Calculated properties

La4Cu3Zn [P4/mmm], at 8 GPa | r²SCAN | volume per atom 22.1 A^3/atom
Sn3NO4F3 [R3] | PBEsol | volume per atom 17.3 A^3/atom
rhombohedral Ba2STe [R-3m, no. 166] | PBEsol+D3(BJ) | volume per atom 35.4 A^3/atom
PtAl3 [P21/m] | EAM (force field) (remark: doubtful: it relaxed to a cell whose proportions differ from the given one's by over 8%) | volume per atom 15.5 A^3/atom
hexagonal RbBrCl2 [P63/mmc, no. 194] | LDA | volume per atom 41.3 A^3/atom
tetragonal FeCo2Al4 [I4/mmm, no. 139] | r²SCAN (remark: doubtful) | volume per atom 13.1 A^3/atom
HfPb2 [Cmcm] | HSEsol+SOC | volume per atom 24.0 A^3/atom
orthorhombic Zr2NiSi2 [Immm, no. 71] | MACE-MPA-0 (machine-learned potential) | volume per atom 16.1 A^3/atom
rhombohedral Cs3K2AgSb2 [R-3m, no. 166], -3% isotropic strain within the (0001) plane | PET-OMAD-S (machine-learned potential) | volume per atom 38.0 A^3/atom
orthorhombic HfTaB4 [Immm, no. 71] | MACE-MPA-0 (machine-learned potential) | volume per atom 9.6 A^3/atom
WSTe [R3m], +2% biaxial strain in the (0001) plane | r2SCAN+D3(BJ) | volume per atom 22.2 A^3/atom
orthorhombic Ca6HfSe5S3 [Fmm2, no. 42] | MACE-MPA-0 (machine-learned potential) | volume per atom 26.6 A^3/atom
wurtzite MgSe | LDA | volume per atom 25.3 A^3/atom
Zn3In3AsP2Te3 [Cm] | vdW-DF2 | volume per atom 31.0 A^3/atom
orthorhombic Na2HgBr4 [Cmmm, no. 65] | BEEF-vdW | volume per atom 31.0 A^3/atom
Hg2Zn2SeTe3 [P-4m2] | PBE0 | volume per atom 30.4 A^3/atom